Simulation summary

ωB97M-V/SMD//B3LYP-D4 run on Si(OH)2O(SiH2O) ring + H2F3⁻ reaction (aqueous, Si-O cleavage at Si(OH)2-O, strained SiO2 cluster model), with 3 extra explicit water molecules and 1 M etchant, via an associative route (remark: this method missed its lab check) finished: gas-phase electronic energy term in the Gibbs free energy barrier ΔG‡ at 25 °C = -100.3 kJ mol⁻¹, implicit-solvent correction to the activation free energy at 25 °C = 55.8 kJ mol⁻¹, ZPE contribution to ΔG‡ at 25 °C = 9.4 kJ mol⁻¹, thermal correction to ΔH‡ at 25 °C (ZPE not included) = -3.1 kJ mol⁻¹, entropy correction (-TΔS) to the Gibbs activation energy at 25 °C = 61.5 kJ mol⁻¹
DD-r2SCAN run on zinc-blende GaAs (F-43m), O on As's site, net spin 1 μB at charge 0 and 0 μB at charge -1 (remark: one charge is never the lowest (negative U)) finished: charge-state transition level (0/−) referenced to the VBM = 0.91 eV, charge-state transition level (0/−) under the CBM = 0.44 eV; vs experiment: GaAs (F-43m): defect level below the conduction band 825 meV, or 0.825 eV (for O, deep acceptor, O on As site (EL-0))
rev-vdW-DF2 run on C2H2* → CHC* + H* on Ir(100) finished: C-H bond length in the transition state (breaking bond) = 1.47 Å, imaginary frequency of the transition state (magnitude, rigid slab) = 826 1/cm, net charge on the adsorbate at the saddle point (Bader partitioning) = -0.38 e, zero-point vibrational energy correction to the forward reaction barrier = -0.15 eV
r2SCAN run on In-Zn-O in the amorphous phase (In:Zn at. ratio 1:3), Zn atom (bonded to 5 O; to 4 O without the defect; 3.95 Å from the defect) at an O vacancy holding one H (charge +1; as H on metal; the missing O was bonded to 1 In and 3 Zn; nearest metals In at 1.8 Å, Zn at 2.1 Å, Zn at 2.2 Å, Zn at 2.2 Å and In at 3.3 Å) (remark: such values missed their lab check; a learned potential made the glass) finished: ⁶⁷Zn quadrupolar coupling constant C_Q = -21.3 MHz, EFG asymmetry parameter η = 0.71